Computed values

[RPBE//r2SCAN+rVV10] TiN(111), with a full layer of O in the places of the next N, after adsorbing 3.2 Cl per nm², removal of one surface atom as TiCl(g), lateral cell area of 0.93 nm² (remark: not checked against measurements; a rebuilt layer, which a real surface needn't reach; an upper bound): removal energy at the easiest site found, with any ligands taken from the surface = 7.04 eV
[PBEsol on rescaled r2SCAN geometries] cubic rhodium metal (Fm-3m), Al-C pair (Al on Rh's site and interstitial C), supercell, N_sites = 108 (remark: not checked against measurements): binding energy of the lowest-energy configuration found (positive = attractive) = 0.123 eV